Calculated properties

r2SCAN+U+rVV10 shifted to the HSE06 gap run on In3MnNa3Cl8 (R-3m) finished: refractive index in the long-wavelength limit = 1.92, electronic contribution to the dielectric constant = 3.68, refractive index at 589 nm = 2.00, long-wavelength birefringence = 0.041, optical anisotropy Δn (589 nm) = 0.022, V-number = 14